First-principles data

rev-vdW-DF2 run on (101) surface of α-cristobalite SiO2 with 4.9 Q³ silanols/nm², band of the Hf-O stretch of OH bonded to Hf (one mode per cell) at the reacting site after the step O-Hf(C5H5)(NMe2)(OH)* + H2O → O-Hf(C5H5)(OH)2* + HNMe2 (earlier: HfCp(NMe2)3 binds at O-H and loses NMe2 as HNMe2, then H2O replaces the grafted group's NMe2 with OH, releasing HNMe2), cell covering 1.6 square nanometres (remark: such values missed their lab check in r2SCAN+rVV10; the product may have lower forms; less sure, as it couples to atoms that were held) finished: harmonic frequency = 577 1/cm